Calculations on Zr3Nb3Ir2 [Pmm2] (on the lattice of Ti3Nb3Ir2) with DFT-LDA yield a density of states within about 0.2 eV of the Fermi energy of 0.745 states/eV per atom.
With PBEsol+SOC, we obtain for GaFeMn₂N [P4/mmm, tetragonal] a density of states within about 0.2 eV of the Fermi energy of 1.204 states/eV per atom, a maximum site-projected spin moment of 2.700 μ_B and a maximum absolute site-resolved orbital moment m_orb of 0.076 μ_B.
With PBEsol+D3, we obtain for SnSSe [Ima2, orthorhombic] (remark: doubtful: it relaxed to a cell whose proportions differ from the given one's by over 8%) a calculated minimum direct energy gap of 1.481 eV.
Calculations on SnHgAu₂S₂Te₂ [Fmm2, orthorhombic] with r²SCAN yield an atomic volume of 28.6 A^3/atom.
With PET-MAD-S 1.6 (machine-learned potential), we obtain for LiRbH₂Br₂Cl₂ [C2, monoclinic] (C2 ordering, 44% unlike pairs) (remark: doubtful: it relaxed to a cell whose proportions differ from the given one's by over 8%) an atomic volume of 25.5 A^3/atom.
Calculations on AlPt₂Mg [P4/mmm, tetragonal] with GGA-PBEsol yield a formation energy of -0.96 eV/atom.
Calculations on PtRu [P4/mmm, tetragonal] with GGA-PBEsol yield a density of states within about 0.2 eV of the Fermi energy of 1.359 states/eV per atom and an average band velocity magnitude at EF of 4.967 10⁵ m/s.
With r²SCAN, we obtain for AlGa₅Ba₅ [P6̄m2, hexagonal] a formation energy of -0.43 eV/atom.
With HSE03, we obtain for WN2 [R-3m] an elastic modulus C13 of 300.2 GPa, an elastic modulus C33 of 499.5 GPa, an elastic modulus C44 of 177.9 GPa, a VRH Poisson's ratio of 0.409, a polycrystalline longitudinal sound velocity of 6.056 km s⁻¹ and a vt (polycrystal) of 2.373 km s⁻¹.
With r²SCAN, we obtain for Nb₂CrHfC₄ [C2/m, monoclinic] (antiferromagnetic order between adjacent (110) planes) (remark: doubtful: it includes the strain energy of another functional's geometry) an energy relative to the FM-initialized state of 76.30 meV per Cr atom.
With r²SCAN, we obtain for SnCs₂BrI₃ [I4mm, tetragonal] an atomic volume of 51.9 A^3/atom.
With GGA-PBEsol, we obtain for PtMnTe [R3m, rhombohedral] ([11̄00] axis strained uniaxially by -1.5%) a calculated band gap of 0.00 eV.